Simulation summary

We ran r²SCAN+D3(BJ) on C22I14 (space group C2/m) (remark: doubtful) and found that its hole conductivity effective mass (directional harmonic mean) is 1.350 m_0.
We ran PBEsol on Sr3SnS4 (space group Pm-3m) and found that its hole conductivity effective mass (directional harmonic mean) is 0.052 m_0, its arithmetic mean of the Voigt and Reuss shear moduli is 31.99 GPa, its Hill-averaged Young's modulus is 80.49 GPa, its elastic constant C11 is 129.7 GPa and its elastic constant C12 is 18.33 GPa.
When CdSiN2 (space group I-42d) (-1.2% biaxial strain in the (001) plane) is calculated with PBEsol, the hole conductivity effective mass (directional harmonic mean) is 0.989 m_0, the strain energy per atom is 2.361 meV atom⁻¹ and the direction-averaged in-plane stress σip (positive for tension) is -2.656 GPa.
When AuBSe2 (space group I-42d) is calculated with MVS (remark: doubtful), the hole conductivity effective mass (directional harmonic mean) is 0.605 m_0.
We ran PBEsol on Cu4Al2InBS8 (space group C2) (+0.5% biaxial strain in the (001) plane) and found that its hole conductivity effective mass (directional harmonic mean) is 0.743 m_0, its strain energy per atom is 0.375 meV atom⁻¹ and its direction-averaged in-plane stress σip (positive for tension) is 0.793 GPa.
When HCl (space group Pnma) (at 6 GPa) is calculated with TASK, the hole conductivity effective mass (directional harmonic mean) is 1.171 m_0.
When Pb2SnS3 (space group Amm2) is calculated with rev-vdW-DF2 (remark: doubtful), the hole conductivity effective mass (directional harmonic mean) is 0.422 m_0.
We ran r2SCAN on As3AuO6 (space group C2/m) (at a pressure of 2 GPa) (remark: doubtful) and found that its hole conductivity effective mass (directional harmonic mean) is 0.865 m_0.
We ran PBEsol on BeZn4Se2Te3 (space group R3m) and found that its hole conductivity effective mass (directional harmonic mean) is 0.259 m_0.
We ran rVV10 on xenon difluoride (XeF2) (space group I4/mmm) and found that its hole conductivity effective mass (directional harmonic mean) is 1.400 m_0.
We ran r2SCAN on NaBaAs (space group P-62m) and found that its hole conductivity effective mass (directional harmonic mean) is 0.338 m_0.
We ran r2SCAN on V2MoO8 (space group Cmm2) (remark: doubtful) and found that its hole conductivity effective mass (directional harmonic mean) is 1.941 m_0.
When C2H4N2Te2 (space group P2_1/c) is calculated with HSE06+D3 (remark: doubtful), the hole conductivity effective mass (directional harmonic mean) is 1.069 m_0.
We ran r2SCAN on Pb6SiSe8 (space group F-43m) (remark: doubtful) and found that its hole conductivity effective mass (directional harmonic mean) is 0.812 m_0.
We ran r2SCAN on Ga2Al2B3P7 (space group R3m) and found that its hole conductivity effective mass (directional harmonic mean) is 0.343 m_0.
When HfPtSSe3 (space group Pm) is calculated with r²SCAN+D3(BJ), the hole conductivity effective mass (directional harmonic mean) is 0.554 m_0, the arithmetic mean of the Voigt and Reuss shear moduli is 23.38 GPa, the Hill-averaged Young's modulus is 58.38 GPa and the Voigt-Reuss-Hill Poisson ratio ν_VRH is 0.249.